First-principles data

Al2PtHf6 (P-62m, #189) / r²SCAN / wavelength of the dip in R(λ): 610 nm / reflectance at the dip minimum: 49 %
Ti4Al2CN (P-3m1) / r²SCAN / wavelength of the dip in R(λ): 650 nm / reflectance at the dip minimum: 44 %
ZnNiMgY (F-43m, #216) / r²SCAN / wavelength of the dip in R(λ): 430 nm / reflectance at the dip minimum: 31 %
La2Au4SnBi (P-3m1) / r²SCAN / wavelength of the dip in R(λ): 530 nm / reflectance at the dip minimum: 45 %